{"formula": "RaCrS₂", "sg": "P4/nmm", "case": "(100)-oriented surface, 9.2-Å-thick slab", "xc": "PBEsol", "electronic DOS in a window of about ±0.2 eV centered on the Fermi energy [states/eV per atom]": 0.348, "spin polarization near EF [%]": 97.48, "highest spin moment of any atom [μ_B]": 3.405}
{"formula": "Y₂IrAl₃", "sg": "P6₃/mmc", "xc": "PBEsol", "electronic DOS in a window of about ±0.4 eV centered on the Fermi energy [states/eV per atom]": 0.596}
{"formula": "LaAgSeTe", "sg": "R-3m", "case": "bismuth substitutional on selenium, 1/8 substitution", "xc": "Hartree-Fock", "net magnetic moment of the simulation cell (spin only) [μ_B]": 1, "highest spin moment of any atom [μ_B]": 0.388}
{"formula": "YZnGa₂", "sg": "P4/mmm", "case": "lanthanum substitutional on yttrium, 1/8 substitution", "xc": "SevenNet-0 (machine-learned potential)", "energy of substitution [eV]": 0.04}
{"formula": "SrMgLaIn", "sg": "F-43m", "case": "(110) surface, 5.6 Å film", "xc": "HSE03", "theoretical band gap Eg [eV]": 0.00}
{"formula": "TiTa", "sg": "P4/nmm", "case": "(001) surface, 12.9 Å film", "xc": "vdW-DF3-opt1", "WF [eV]": 3.53}
{"formula": "IrSn₂", "case": "(311)-oriented film, with a thickness of about 8 Å", "xc": "r²SCAN", "electronic DOS in a window of about ±0.2 eV centered on the Fermi energy [states/eV per atom]": 0.707}
{"formula": "Zr₄NbC₄", "sg": "I4/m", "case": "hafnium substitutional on zirconium, 1/16 substitution", "xc": "PBEsol", "energy of substitution [eV]": -0.09}
{"formula": "In4Ga2AlP7", "sg": "R3m", "case": "neutral P vacancy (site 3 of 7), 42-atom cell, from the pure elements", "xc": "r2SCAN+D3(BJ)-ATM", "remark": "doubtful", "defect formation enthalpy ΔHf [eV]": 2.73}
{"formula": "Cs₂RbI₃", "sg": "Immm", "case": "(100)-oriented surface, 10.6-Å-thick slab", "xc": "HSE06", "mean nearest-neighbor separation [angstrom]": 3.692, "film thickness t from the outermost nuclear positions [angstrom]": 8.219, "shortest interatomic distance [angstrom]": 3.584}
{"formula": "purple plague (AuAl₂)", "case": "lithium substitutional on aluminum, 1/32 substitution", "xc": "r2SCAN+SOC", "remark": "doubtful", "energy of substitution [eV]": 0.33}
{"formula": "IrCo₂Ni", "case": "(11-20)-oriented film, thickness ≈ 8 Å, Pt substituted for the outermost Co", "xc": "PBEsol", "net magnetic moment μ [μ_B/atom]": 0.86}
{"formula": "MnCoGe", "sg": "P63/mmc", "case": "(10-10) surface, 3.5 Å film", "xc": "LDA", "electronic DOS in a window of about ±0.2 eV centered on the Fermi energy [states/eV per atom]": 1.117, "spin polarization near EF [%]": -48.89, "highest spin moment of any atom [μ_B]": 2.901}
{"formula": "Mg3Hf3Zr", "sg": "P63/m", "case": "(0001) surface, 12.3 Å film", "xc": "HSE06", "electronic DOS in a window of about ±0.2 eV centered on the Fermi energy [states/eV per atom]": 0.677}
{"formula": "TaNbC", "sg": "P3m1", "case": "(11-20)-oriented surface, 6.2-Å-thick slab", "xc": "optB86b-vdW", "electronic DOS in a window of about ±0.2 eV centered on the Fermi energy [states/eV per atom]": 0.939}
{"formula": "Sc₅IrPt₄", "sg": "P4/mmm", "case": "(101)-oriented surface, 12.8-Å-thick slab", "xc": "PBEsol", "remark": "doubtful", "electronic DOS in a window of about ±0.2 eV centered on the Fermi energy [states/eV per atom]": 0.549}
{"formula": "Ba₄SbTe₂Br", "sg": "I4/mmm", "case": "(100)-oriented surface, 3.4-Å-thick slab", "xc": "HISS", "remark": "doubtful: it includes the strain energy of another functional's geometry", "surface energy γ [J m-2]": 0.34}
{"formula": "Mn₂AgAl₃", "sg": "P4/mmm", "xc": "PET-OMat-S (machine-learned potential)", "C44 [GPa]": 62.45, "ν_VRH": 0.277, "polycrystalline P-wave velocity [km/s]": 5.927, "speed of sound (shear waves, polycrystal) [km/s]": 3.294, "Debye temperature (elastic) [K]": 449.9}
{"formula": "AlAsSiS", "case": "atomically thin sheet", "xc": "r2SCAN+D3(BJ)-ATM", "remark": "doubtful", "EA [eV]": 3.91}
{"formula": "Sr₈Si₃GeO₁₆", "sg": "P1", "xc": "PBEsol", "formation energy [eV per atom]": -2.98}
{"formula": "Ca₂MgRh₃", "sg": "P6₃/mmc", "case": "(10-10)-oriented surface, 4.7-Å-thick slab", "xc": "HSE06", "theoretical band gap Eg [eV]": 0.00}
{"formula": "Mg₅CrSi₆O₁₈", "sg": "P-1", "case": "pair arrangement: intermediate", "xc": "r²SCAN", "remark": "doubtful: the cells may differ in a second way, such as a distortion that only some of them made, so their differences needn't come from the stated change", "pair binding energy (negative = bound) [eV]": -0.050}
{"formula": "InGaAsSb", "sg": "Cm", "case": "(010)-oriented surface, 4.3-Å-thick slab", "xc": "HSE06", "ionization potential (IP) [eV]": 5.40}
{"formula": "BaSe2O5", "sg": "C2/c", "xc": "rVV10", "hole effective mass mh* harmonically averaged over directions [m₀]": 1.505, "Hill shear modulus [GPa]": 18.15, "isotropic Young's modulus in the Voigt–Reuss–Hill (VRH) scheme [GPa]": 45.86, "ν_VRH": 0.264}